1.3×10²¹ cm⁻³ Ti-doped SiC (polytype 4H, P63mc, C-site dopant fraction 2.78%) (neutral impurity under periodic boundary conditions, cubic-like (k) site surrounded by 4 Si, site-symmetry group m (Cs), cell held at the undoped r2SCAN lattice, without spin-orbit coupling) was studied in HSE06 on r²SCAN geometries (remark: not checked against measurements), where its theoretical mean energy of the lowest Ti d level in the gap (above the valence band edge) equals 1.21 eV, its theoretical bottom of the lowest Ti d level in the gap (above the valence band edge) equals 1.00 eV, its theoretical top of the lowest Ti d level in the gap (above the valence band edge) equals 1.47 eV, its filling of the lowest Ti d level in the gap equals 100 % and its share on Ti of the lowest Ti d level in the gap equals 45 %.